## orthorhombic MgSnO2 [Imma], at p = 8 GPa
HSE06@PBE results
calculated energy band gap: 1.32 eV

## antifluorite K2O [Fm-3m]
HSE06 results
calculated energy band gap: 3.20 eV

## monoclinic ZnTa2O6 [C2/m], at p = 20 GPa
GW (G₀W₀@PBEsol) results
calculated energy band gap: 5.20 eV
experiment: ZnTa2O6 (Pbcn) at ambient pressure: band gap 4.36 eV

## trigonal InGa3Se3S [P3m1]
r²SCAN+rVV10 results
calculated energy band gap: 0.96 eV

## hexagonal Al2B2As3P [P-6m2]
PBE+D3(BJ) results
calculated energy band gap: 0.00 eV

## Ga6TeSe2S3, sheet, +0.8% uniaxial strain along a shortest lattice vector
HSE06@PBE results
calculated energy band gap: 2.62 eV

## monoclinic HfV2TiSi8 [Cm], (001)-plane biaxial strain: +1%
PBEsol results
calculated energy band gap: 0.00 eV

## trigonal RuNi2Si6 [P-3m1]
SCAN results
calculated energy band gap: 0.00 eV

## orthorhombic Al2PAs [Pmn21]
GW (G₀W₀@PBE) results
calculated energy band gap: 2.42 eV

## rutile-type VF2
PBE results
calculated energy band gap: 0.78 eV

## tetragonal AlBP2 [P-4m2]
HSE06 results
calculated energy band gap: 1.33 eV

## orthorhombic LiMnPO4 [Pnma]
HSE06 results
remark: not the ground state
calculated energy band gap: 4.79 eV